Calculated properties

With r2SCAN meta-GGA, we obtain for a single oxygen vacancy near the interface between (100)-oriented orthorhombic HfO$_2$ and the amorphous SiO$_2$ beneath it (orthorhombic HfO$_2$, 4.5 Å from interface 1, Hf CN = 3) (remark: one site in one model; shallow levels aren't counted; a nearby site is lower; a lower state of another sort isn't counted) a lowest-formation-energy charge state at the VBM of orthorhombic HfO$_2$ of 2 e and a favored charge state at E$_F$ = E$_C$ of orthorhombic HfO$_2$ of -2 e.